Simulation summary

Within M06-SX, Al5N3PAs (Imm2) is found to have a calculated band-gap energy of 0.72 eV. Within optB88-vdW, ordered In0.5Ga0.5As (P3m1) is found to have a calculated band-gap energy of 0.00 eV. Experiment gives In0.5Ga0.5As (alloy, F-43m) a band gap of 0.72 eV (polycrystal, 300 K, direct, n = 5e16 to 2.5e18 cm-3, photoconductivity). Ac2HfN2S2 (I4/mmm) (+1.5% uniaxial strain along [001]) was studied in GGA-PBEsol, where its calculated band-gap energy equals 0.85 eV. Within LDA, TlInTe (C2/m) is found to have a calculated band-gap energy of 0.00 eV. Co5Y2As2 (P4/mmm) (keeping the Y2Co5P2 lattice) was studied in r²SCAN, where its calculated band-gap energy equals 0.00 eV. NbNaO3 (Pm-3m) (at 8 gigapascals) was studied in SCAN0, where its calculated band-gap energy equals 4.18 eV. In the lab, NbNaO3 (cubic, Pm-3m) at ambient pressure shows an optical gap of 3.29 eV (powder, polymerised gel synthesis, UV-visible absorption). Within r²SCAN, UNaK2Br6 (Fm-3m) is found to have a calculated band-gap energy of 1.18 eV. C6H5ClN2 (P-1) was studied in optB86b-vdW, where its calculated band-gap energy equals 2.24 eV. In2SnS (Cm) was studied in GGA-PBEsol, where its calculated band-gap energy equals 0.00 eV. Within LDA, Sn2Ge5Te7 (R-3m) is found to have a calculated band-gap energy of 0.16 eV. GeSi12C (R3m) (+1% (0001) biaxial strain) was studied in GGA-PBEsol, where its calculated band-gap energy equals 0.00 eV. Al4Ga3InAs8 (C2) (at 3 gigapascals) was studied in GGA-PBEsol, where its calculated band-gap energy equals 0.94 eV.